formula & symmetry & method & result \\
\hline
InGa3Sb4 & Pmm2 & GGA-PBE & cell volume per atom 31.6 A^3/atom \\
InGa2Al4PAs6 & Cm & HSE06@PBE & computed band gap 1.65 eV \\